Computed values

Q: What does HISS give for the (100) surface of CoCrAs2 [Pmn21] (10.4 Å film)?
A: The N(E) within ~0.2 eV of E<sub>F</sub> is 0.234 states/eV per atom, the electron spin polarization in an energy window around E<sub>F</sub> is 19.18 % and the largest local spin magnetic moment μ<sub>spin</sub> is 3.601 μB.

Q: What does PBEsol give for CeTi<sub>2</sub>O<sub>6</sub> [P-31m, #162]?
A: The computed direct gap E<sub>g</sub>,dir is 1.717 eV.
Measurements on CeTi2O6 (C2/m) find a band gap of 2.7 eV.

Q: What does PBEsol give for a (100)-oriented surface of Pb<sub>2</sub>SeTe [Pmmn, #59] (slab thickness = 4.4 Å)?
A: The valence band maximum below the vacuum level is 4.51 eV.

Q: What does PBEsol give for YTiO3 [R3c]?
A: The density is 5.238 g/cm^3, the average nearest-neighbour interatomic distance is 2.040 Å, the length of lattice vector a is 5.432 Å, the c-axis lattice parameter is 13.75 Å, the mean Ti–neighbor distance (6 nearest neighbors) is 2.027 Å and the mean Y–neighbor distance (6 nearest neighbors) is 2.294 Å.

Q: What does r2SCAN give for a (11-20)-oriented surface of Ba<sub>2</sub>PI [R-3m, #166] (slab thickness = 7.0 Å)?
A: The surface energy σ is 0.60 J m-2.

Q: What does r²SCAN+D3(BJ) give for RbMgSbBr<sub>6</sub> [P312, #149]?
A: The computed electronic band gap is 3.30 eV.

Q: What does mBJ give for the Bi<sub>Pb</sub> defect in lead(II) sulfide [P6<sub>3</sub>/mmc, #194] (on 1 of 18 sublattice sites)?
A: The computed widest gap in the density of states around E<sub>F</sub> is 0.677 eV and the computed energy separation between the highest filled and lowest empty states is 0.000 eV.
In experiments on undoped PbS (NaCl type, Fm-3m), the band gap is 0.42 eV.

Task: estimate the PBEsol result for the (10-10) surface of LiIO3 [P63] (4.7 Å film).
Answer: surface energy σ 0.27 J m-2